Q: What does rev-vdW-DF2 give for the reaction SiF4* → SiF3* + F* on Si-terminated Mo5Si3(110)?
A: The r(Si···F) of the scissile bond in the transition structure is 1.73 Å, the rigid-slab imaginary frequency at the first-order saddle point, given as a positive number is 70 cm^-1, the q_Bader(ads) at the TS is -0.37 e and the ZPVE correction to the forward barrier height is -0.03 eV.